Calculated properties

At the r2SCAN with spin–orbit coupling level, C₁₂H₉NO₄ (space group P-1, #2) shows a valence spin splitting of 0.00 meV, a valence spin splitting coefficient α of 0.00 eV Å, a conduction spin splitting of 0.00 meV and a conduction spin splitting coefficient α of 0.00 eV Å.